{"compound": "amorphous In-Ga-Zn oxide (In:Ga:Zn = 1:4:1)", "system": "O atom (bonded to 1 In and 2 Ga; 2.50 Å from the defect) at interstitial H (charge -1; as H on metal; nearest metals Ga at 1.5 Å, Ga at 2.6 Å, Ga at 2.6 Å, In at 2.9 Å and Zn at 3.2 Å)", "method": "LAK on r²SCAN geometries", "remark": "such values missed their lab check; a learned potential made the glass; usually not the lowest form at this charge; includes a lasting rearrangement of the glass", "C_Q (e²qQ/h) of ¹⁷O [MHz]": 5.21}
{"compound": "Co at the Σ3(111)[1-10] coherent twin boundary in fcc Rh", "system": "solute concentration per unit boundary area: 1.33 nm⁻²", "method": "DFT (PBEsol)", "remark": "the same calculation in r2SCAN missed its lab check", "impurity segregation energy at its preferred segregation site, relative to its preferred site in bulk rhodium (negative if bound) [eV]": -0.07}
{"compound": "elementary step Al(C2H5)3* → Al(C2H5)2* + C2H5* on IrAl(110) (Al/Ir termination) precovered with 9.8 F per nm²", "system": "1.02 nm² surface supercell", "method": "r²SCAN+rVV10//rev-vdW-DF2", "remark": "the same calculation in rev-vdW-DF2 missed its lab check on clean surfaces' barriers; the layer has a lower arrangement that the search missed; the saddle has no imaginary mode on a rigid slab; the surface itself rearranges; the search may have missed a lower arrangement of the layer; may include a further rebuilding of the surface; any barrier to entering the layer is left out", "transition-state energy referenced to the vapor-phase reactant [eV]": -3.10}
{"compound": "AlNi", "space_group": "Pm-3m", "system": "iridium diffusion by exchange with a vacancy, substitutional on the Ni site, paired with a Ni vacancy, chemical potentials limited by the elemental phases or spontaneous vacancy formation, competing compounds neglected", "method": "DFT (r2SCAN)", "remark": "this method missed its lab check; diffusion in real samples may be far faster", "activation energy of diffusion with equilibrium vacancies, Ni-rich [eV]": 4.54, "activation energy of diffusion with equilibrium vacancies, Al-rich [eV]": 3.48}
{"compound": "iron interstitial in hydrogenated SiCN glass, 39 at.% hydrogen", "system": "defect charge +3, energetically preferred site of each cell, arithmetic mean over cells", "method": "DFT (r2SCAN)", "remark": "this method missed its lab check; the glass is a bond-switching model; charge or spin leaves the guest in some cells; an electronic state is unsure", "separation of the iron atom from its closest neighbor [Å]": 1.88}
{"compound": "surface reaction Si2H6(ads) + I(ads) → SiH3SiH2(ads) + HI(ads) on Si-terminated HfSi(210) (lattice parameters b < c < a)", "method": "RPBE//rev-vdW-DF2", "remark": "not checked against measurements; an adsorbate has partly split", "reaction energy for separately adsorbed reactants and products [eV]": 1.10}
{"compound": "anatase O2Ti", "space_group": "I41/amd", "system": "(Mg(Ti) + H(i)) complex, charge -1, C1 but nearly Cs symmetry, local vibrational mode: the 2nd highest of 2, a bend or wag of H across its bond to O", "method": "RPBE at r²SCAN's lattice", "harmonic frequency [1/cm]": 934}
{"compound": "AlN", "space_group": "P63mc", "system": "interstitial Ni at the threading screw (c-type) dislocation, pure screw, b = [0001] along its own line, minimum-energy core found, single defect in a cell 10.0 Å long along the line", "method": "dielectric-dependent r²SCAN hybrid on r²SCAN geometries", "remark": "the same calculation in r2SCAN missed its lab check in Si", "dislocation binding energy with the Fermi level at the middle of the band gap, positive if attractive, defect charge +1 in the bulk and 0 at the dislocation core [eV]": 5.53}
{"compound": "clean monoclinic HfO2(-111) surface", "system": "band of the Si-O stretch of O bonded to two Hf and Si (mixed with the symmetric N-C stretch of CH3 bonded to N; one mode per cell) at the reacting site after the step SiMe2(NMe2)2 → SiMe2(NMe2)* + NMe2*, 1.3 nm² supercell", "method": "rev-vdW-DF2", "remark": "such values missed their lab check in r2SCAN+rVV10; the product may have lower forms", "harmonic vibrational frequency [1/cm]": 937}
{"compound": "gas-phase reaction CpMo(CO)2(CH2CHCH2) + BCl3 → CpMo(CO)2Cl + BCl2CH2CHCH2", "method": "transition-state theory with Eckart tunneling on PBE0-D3(BJ)//ωB97X-D3(BJ)", "remark": "not checked against measurements", "log10 rate constant (cm3 molecule-1 s-1, 100 °C, high-P limit)": -23.4, "log10 rate constant (cm3 molecule-1 s-1, 200 °C, high-P limit)": -21.7, "log10 rate constant (cm3 molecule-1 s-1, 300 °C, high-P limit)": -20.6, "log10 rate constant (cm3 molecule-1 s-1, 400 °C, high-P limit)": -19.8}
{"compound": "a-In–Ga–Zn–O with cation ratio In:Ga:Zn = 1:1:4", "system": "In atom (bonded to 5 O; 3.29 Å from the defect) at interstitial H (charge -1; as H on metal; nearest metals Zn at 1.7 Å, In at 2.0 Å, Zn at 2.8 Å, In at 3.3 Å and Zn at 3.4 Å)", "method": "LAK on r²SCAN geometries", "remark": "such values missed their lab check, which had only other elements; a learned potential made the glass; usually not the lowest form at this charge; the sign means little, as η is near 1", "¹¹⁵In quadrupole coupling C_Q (eQV_zz/h) [MHz]": -168}
{"compound": "clean Al(111)", "system": "band of the rock of CH2 bonded to C and Ru (mixed with the rock of CH3 bonded to C; C-C stretch of CH3 bonded to C; the higher in wavenumber of 2 such; one mode per cell) at the reacting site after the step Ru(dmbd)(CO)3 → Ru(dmbd)(CO)2* + CO* (dmbd = 2,3-dimethylbutadiene), 1.1 nm² supercell", "method": "rev-vdW-DF2", "remark": "such values missed their lab check in r2SCAN+rVV10; the product may have lower forms", "harmonic vibrational frequency [1/cm]": 1169}
{"compound": "a Ge vacancy near the interface of GeO2 on Ge(001)", "system": "7.9 Å into the Ge from interface 1, at a site bonded to 4 Ge", "method": "TASK", "remark": "one site in one model; one charge is only metastable; a nearby site is lower; a lower state of another sort isn't counted; not converged with the cell's size; the same calculation in HSE06 missed its lab check", "-3/-4 CTL with respect to the VBM of Ge [eV]": 0.95}
{"compound": "NiSi2", "space_group": "Fm-3m", "system": "fluorite structure, uniaxial tension along [100], all other stress components relaxed", "method": "DFT (r2SCAN)", "remark": "past the first instability in r2SCAN", "Cauchy stress at 55% tensile strain [GPa]": 31.8, "Cauchy stress at 57.5% tensile strain [GPa]": 32.1, "Cauchy stress at 60% tensile strain [GPa]": 32.4, "Cauchy stress at 62.5% tensile strain [GPa]": 32.4, "Cauchy stress at 65% tensile strain [GPa]": 32.4, "Cauchy stress at 67.5% tensile strain [GPa]": 32.1}
{"compound": "clean (010)-oriented NiSi surface (Pnma convention, b shorter than a and c)", "system": "surface Si atom (bonded to 4 Ni and Si, and to Ga of the adsorbate; 0.2 Å above the adsorbate-free surface's top heavy atom) beside intact adsorbed GaCl3, areal coverage of 0.89 per square nanometer", "method": "RPBE ΔSCF on r²SCAN+rVV10 geometries", "remark": "its lab check passed, but had no case like this; the thin slab distorts; the surface is metastable, as it has a lower form; partly dissociated, with a bond stretched by over 18%; at best metastable, as a reacted form is lower", "Si 2p3/2 BE (vs. EF, one-point calibration to experiment) [eV]": 99.27, "Si 2p3/2 relative binding energy (substrate line set to zero) [eV]": -0.41}
{"compound": "reconstructed clean β-Si3N4(0001) surface after replacement of 0.7 N atoms per nm² with 3 Br each", "system": "surface unit cell of 1.50 nm²", "method": "r²SCAN+rVV10", "remark": "a rebuilt layer, which a real surface needn't reach", "pre-modification mean Bader charge of surface Si that becomes bonded to 1 added Br [e]": 3.07, "mean Bader charge of surface Si bonded to 1 added Br, after modification [e]": 3.10, "pre-modification average Si–N back-bond distance (bonds that remain unbroken) at surface Si sites that bind 1 added Br [Å]": 1.768, "avg. Si-N back bond length, modified surface, intact bonds, surface Si with 1 added Br [Å]": 1.735}
{"compound": "a-In–Ga–Zn–O with cation ratio In:Ga:Zn = 1:1:2", "system": "O atom (bonded to 2 In and 2 Zn; to 2 In and 1 Zn without the defect; 3.17 Å from the defect) at an O vacancy holding one H (charge -1; as H on metal; the missing O was bonded to 1 In, 1 Ga and 2 Zn; nearest metals In at 1.6 Å, Ga at 1.6 Å, Zn at 2.5 Å, Ga at 2.9 Å and Zn at 2.9 Å)", "method": "DFT (r2SCAN)", "remark": "not checked against measurements; a learned potential made the glass; metals trap two of the electrons, and in HSE06 such forms are almost never as stable as charge +1; without the cell's charged background, about 0.2 eV higher per unit of positive charge; with the core hole its sign may differ", "initial-state contribution to the O 1s binding energy shift from the average over O atoms in the defect-free film [eV]": -0.57, "change in the atom's initial-state O 1s binding energy on introducing the defect [eV]": 0.36}
{"compound": "[Pt(HSO4)(H2O)3]⁺ cation in water", "system": "square planar, singlet, ligand bound by 1 sulfuryl O, protonated at sulfuryl O; ligand, in any protonation state: sulfate", "method": "ωB97M-V/SMD//B3LYP-D4 with no outer waters", "bond order (Wiberg) between Pt and the ligand sulfuryl O": 0.40, "smallest Wiberg bond order among the Pt–OH2 bonds": 0.36, "maximum Pt–OH₂ Wiberg bond index": 0.39}
{"compound": "a-In–Ga–Zn–O with cation ratio In:Ga:Zn = 5:1:6", "system": "Ga atom (bonded to 4 O at 1.82 to 1.88 Å), no defects, quench #6", "method": "HSE06 on r²SCAN geometries", "remark": "such values missed their lab check; a learned potential made the glass", "C_Q (e²qQ/h) of ⁷¹Ga [MHz]": -9.7}
{"compound": "amorphous In-Ga mixed oxide with a molar In-to-Ga ratio of 2:1", "system": "O atom (bonded to 2 In and 1 Ga; 3.09 Å from the defect) at an O vacancy (charge +2; the missing O was bonded to 3 Ga; nearest metals Ga at 2.2 Å, Ga at 2.5 Å, Ga at 2.6 Å, Ga at 2.8 Å and Ga at 3.1 Å)", "method": "HSE06 on r²SCAN geometries", "remark": "such values missed their lab check; a learned potential made the glass; the structure isn't a minimum in HSE06", "C_Q (e²qQ/h) of ¹⁷O [MHz]": 5.67}
{"compound": "extra O atom at an interstitial site near the amorphous HfO2/amorphous In3GaZn2O8 interface", "system": "4.3 Å deep in a-In3GaZn2O8 from interface 2, coordination 2 In + 2 Zn (q = +2), 3 In + 1 Zn (q = -2)", "method": "hybrid DFT (HSE06)", "remark": "one site in one model; the defect moves or rebonds away from this site; its depth differs with its charge; this method missed its lab check", "effective Hubbard correlation energy U of the defect at charge +1 [eV]": 0.66}
{"compound": "reaction Sc(Me-amd)Cp2(g) + SiH3Cl(g) → ScSi(s) + 5/2 CpH(g) + 3/2 HCN(g) + 9/4 H2(g) + 1/4 N2(g) + HCl(g)", "system": "Me-amd: N,N'-dimethylacetamidinate", "method": "r²SCAN+rVV10//rev-vdW-DF2", "remark": "this method missed its lab check, putting depositions too far uphill", "ΔE_elec of reaction [eV]": 7.32, "reaction Gibbs energy at 200 °C with all gaseous species at partial pressures of 1 bar [eV]": 3.14, "reaction Gibbs energy at 300 °C with all gaseous species at partial pressures of 1 bar [eV]": 2.40, "reaction Gibbs energy at 400 °C with all gaseous species at partial pressures of 1 bar [eV]": 1.66}
{"compound": "Sn(NMe2)4 adsorbed on Si(100)-(2×1), with one F on each dimer atom", "system": "coverage 0.85 per nm², intact", "method": "r²SCAN+rVV10", "remark": "at best metastable, as a reacted form is lower in r2SCAN+rVV10", "shortest adsorbate–surface N–Si distance [Å]": 1.91, "largest Δr(Sn–N) upon adsorption [Å]": 0.260, "largest Δr(C–N) upon adsorption [Å]": 0.043}
{"compound": "OH/H-terminated Ge(100)-(2×1) (one of each per dimer, all OH on one side of the row)", "system": "etch step (*Ge)2(*GeH)Ge(OH) + H2O(g) + H2O(g) → (*Ge)2Ge(OH)2 + *GeH2 + H2O(g) (H2O breaking the Ge-Ge dimer bond, with a second H2O as the proton's relay), Ge with initial-state bonds to O at 1.80 Å and to Ge at 2.44, 2.45 and 2.51 Å, 2.51 Å bond cleaving, in a 1.28 nm² cell", "method": "HSE06-D3(BJ)//r²SCAN+rVV10 with a ωB97M-V cluster correction", "remark": "not checked against measurements", "simultaneous adsorption energy of both reactant molecules (below zero when bound) [eV]": -1.31, "energy of reaction for infinitely separated reactants and products [eV]": -0.18, "ΔE (separated reactants → adsorbed products) [eV]": -0.72, "desorption energy E_des of the volatile product [eV]": 0.54}